DFT results

With transition-state theory on rev-vdW-DF2//r2SCAN+rVV10, we obtain for MoCl5 adsorbed on a full inhibitor layer of aniline (bound by aniline → C6H6N* + ½ H2; 3.3 per nm²) on clean (10-10) facet of Ru (lateral cell area 0.92 nm², under 10 Pa of gas) (remark: not checked against measurements; each molecule is taken to wait as the bound ion; its electronic state is in doubt; r2SCAN+rVV10's magnetism here may be an artefact; the adsorbed precursor is ionized, so this holds only at about one per cell; with estimated vibrations) a log₁₀ of the equilibrium fractional surface coverage of the undissociated molecule at 400 °C, reactions excluded of -1.4.

With transition-state theory on HSE06-D3(BJ)//r2SCAN+rVV10, we obtain for tricarbonyl(trimethylenemethane)ruthenium adsorbed on a full inhibitor layer of 1,3-diisopropylimidazol-2-ylidene (bound by IiPr + H* → C9H17N2*; 0.7 per nm²) on amorphous SiO2 with 4.1 OH per nm² (1.45 nm² cell) (remark: not checked against measurements; one patch of a glass that a learned potential made; the slab has a lower form; with estimated vibrations) an Arrhenius activation energy of molecular desorption at 250 °C of 0.59 eV, a log10 of the rate constant for non-dissociative desorption in s⁻¹ at 150 °C of 10.5, a log10 of the rate constant for non-dissociative desorption in s⁻¹ at 250 °C of 11.9 and a log10 of the rate constant for non-dissociative desorption in s⁻¹ at 350 °C of 12.8.

Calculations on the reaction Ru(tmm)(CO)3 → Ru(tmm)(CO)2* + CO* (Ru(tmm)(CO)3 = tricarbonyl(trimethylenemethane)ruthenium) at a full inhibitor layer of pivalic acid (bound by tBuCOOH → C5H9O2* + ½ H2; 3.4 per nm²), less one molecule per cell, on bare Cu(111) (1.48 nm² cell, gas at 10 Pa) with transition-state theory on r2SCAN+rVV10 (remark: not checked against measurements; an unconfirmed saddle; the inhibitors move aside, over an unknown barrier; with estimated vibrations) yield a log10 of the backward rate constant (s⁻¹) at 250 °C of 7.4.

With transition-state theory on r2SCAN+rVV10, we obtain for the reaction C3H7O* → C3H6 + OH* at a full inhibitor layer of isopropanol (bound by iPrOH → C3H7O* + ½ H2; 4.0 per nm²) on clean (110) facet of W (1.48 nm² of surface per supercell) (remark: this method missed its lab check on layers' densities and losses; the loss may only thin the layer; with estimated vibrations) a log10(r_net / s⁻¹) per site at 150 °C, competing reactions neglected of 2.1, a log10(r_net / s⁻¹) per site at 250 °C, competing reactions neglected of 4.3, a log10(r_net / s⁻¹) per site at 350 °C, competing reactions neglected of 5.8 and a log10(r_net / s⁻¹) per site at 450 °C, competing reactions neglected of 6.8.

With transition-state theory on HSE06-D3(BJ)//r2SCAN+rVV10, we obtain for tetrakis(dimethylamido)hafnium adsorbed on a full inhibitor layer of butyltrihydroxysilane (bound by Si(nBu)(OH)3 + OH* → SiC4H11O3* + H2O; 4.2 per nm²) on amorphous HfO2 with 6.7 OH per 100 Å² of surface (lateral cell area 1.19 nm², under 10 Pa of gas) (remark: not checked against measurements; one patch of a glass that a learned potential made; the reference layer relaxed to a lower form; with estimated vibrations) a log₁₀ of the equilibrium fractional surface coverage of the undissociated molecule at 250 °C, reactions excluded of -9.0.

With rev-vdW-DF2//r2SCAN+rVV10, we obtain for the reaction Ru(tmm)(CO)3 → Ru(tmm)(CO)2* + CO* (Ru(tmm)(CO)3 = tricarbonyl(trimethylenemethane)ruthenium) at a full inhibitor layer of phenol (bound by phenol → C6H5O* + ½ H2; 5.6 per nm²) on clean TiN(100) (1.78 nm² of surface per supercell) (remark: not checked against measurements; a surface atom is drawn up, over an unknown barrier; from a constrained structure, not a true saddle) an E_TS relative to the separated reactants of 5.71 eV, a barrier height measured from the adsorbed state of 6.07 eV and a transition-state energy difference between the inhibited and uninhibited surfaces (inhibited − uninhibited, each at its best site) of 6.01 eV.

With transition-state theory on r2SCAN+rVV10, we obtain for the reaction CoCp2 → C10H9Co* + H* (by C-H scission; CoCp2 = bis(cyclopentadienyl)cobalt) at a full inhibitor layer of acetic acid (bound by AcOH → C2H3O2* + ½ H2; 6.8 per nm²) on bare Co(0001) (1.47 nm² cell, gas at 10 Pa) (remark: not checked against measurements; an unconfirmed saddle; assumes that the H is carried off; the inhibitors move aside, over an unknown barrier; with estimated vibrations) a log10(r_net / s⁻¹) per site at 150 °C, competing reactions neglected of -28.8, a log10(r_net / s⁻¹) per site at 250 °C, competing reactions neglected of -23.6 and a log10(r_net / s⁻¹) per site at 350 °C, competing reactions neglected of -20.0.

Calculations on the reaction Si-H* + RuO4 → Si-(RuO4·H)* on 2×1 reconstruction of Si(100) with one NH2 and one H coadsorbed on each dimer and NH2 at the same end of every dimer in a row (1.18 nm² of surface per supercell) with optB88-vdW//r2SCAN+rVV10 (remark: r2SCAN+rVV10 missed its lab check on barriers; a lower path may exist) yield an E_TS relative to the separated reactants of -0.70 eV.